Q: What does HSE06 hybrid DFT give for NpNaRb2F6 [P-1]?
A: The calculated band gap is 2.7 eV.

Q: What does r2SCAN meta-GGA give for AlCu4Zr [P6/mmm]?
A: The mean Bader charge (Zr) is 1.59 e, the mean Bader charge (Cu) is -0.65 e and the mean Bader charge (Al) is 1.01 e.